indium gallium oxide (amorphous, 1 In per 5 Ga), O atom (bonded to 2 In and 1 Ga; 3.31 Å from the defect) at interstitial H (charge -1; as a hydroxyl; nearest metals Ga at 2.2 Å, Ga at 2.4 Å, In at 2.7 Å, In at 3.0 Å and Ga at 3.2 Å) by HSE06 on r2SCAN geometries (remark: such values missed their lab check; a learned potential made the glass; metals trap two of the electrons, and in HSE06 such forms are almost never as stable as charge +1; includes a lasting rearrangement of the glass) → ¹⁷O quadrupole coupling constant (C_Q) 3.94 MHz
In-Ga-Zn oxide (amorphous, 1:4:1 metal atomic ratio), O atom (bonded to 3 Ga; 3.54 Å from the defect) at an O vacancy (charge 0; the missing O was bonded to 2 Ga and 1 Zn; nearest metals Zn at 1.3 Å, Ga at 1.5 Å, Ga at 2.9 Å, Ga at 3.2 Å and Ga at 3.3 Å) by DFT (r2SCAN) (remark: such values missed their lab check; a learned potential made the glass) → ¹⁷O quadrupole coupling constant (C_Q) 5.27 MHz, quadrupolar asymmetry parameter ηQ 0.14
gallium zinc oxide (amorphous, 5 Ga per 1 Zn), O atom (bonded to 3 Ga at 1.86 to 2.12 Å), defect-free, quenched sample 8 by DFT (r2SCAN) (remark: such values missed their lab check; a learned potential made the glass) → ¹⁷O quadrupole coupling constant (C_Q) 5.99 MHz, quadrupolar asymmetry parameter ηQ 0.66
indium gallium oxide (amorphous, 1 In per 2 Ga), O atom (bonded to 3 Ga; 3.96 Å from the defect) at interstitial H (charge -1; as a hydroxyl; nearest metals Ga at 2.4 Å, Ga at 2.4 Å, Ga at 2.5 Å, Ga at 2.7 Å and In at 2.9 Å) by HSE06 on r2SCAN geometries (remark: such values missed their lab check; a learned potential made the glass; metals trap two of the electrons, and in HSE06 such forms are almost never as stable as charge +1; includes a lasting rearrangement of the glass) → ¹⁷O quadrupole coupling constant (C_Q) 6.56 MHz